Simulation summary

Si(110) with a single hydrogen atom chemisorbed on each first-layer silicon atom, etch step (*Si)(*SiH)2SiF + H2O(g) → (*SiH)2SiF(OH) + *SiH (H2O breaking the Si-Si back bond), 1.25 nm² cell by r²SCAN+rVV10 (remark: this method missed its lab check on barriers; a higher saddle may lie on the way) → E(TS) − E(adsorbed reactants) 1.27 eV, barrier height relative to the separated reactants 1.03 eV, reverse activation energy 1.62 eV
amorphous SiO₂ with a surface OH concentration of 4.1 × 10¹⁴ cm⁻², etch step (*O)Si(OH)3 + H2O(g) + H2O(g) → *OH + H2O(g) + Si(OH)4(g) (H2O breaking the last Si-O back bond, with a second H2O as the proton's relay; once the site has reacted with 2 H2O), at the Si that starts bonded to O at 1.61, O at 1.61, O at 1.63 and O at 1.65 Å, whose 1.63 Å bond breaks, 1.45 nm² cell by r²SCAN+rVV10 (remark: this method missed its lab check on barriers; a higher saddle may lie on the way; one patch of a glass that a learned potential made; one site of one small amorphous model; the surface is metastable, as it has a lower form) → E(TS) − E(adsorbed reactants) 1.55 eV, barrier height relative to the separated reactants 0.07 eV, ΔE‡_rev (adsorbed products → TS) 1.02 eV, overall energy barrier (largest increase from any state to a subsequent one, including desorption) 2.16 eV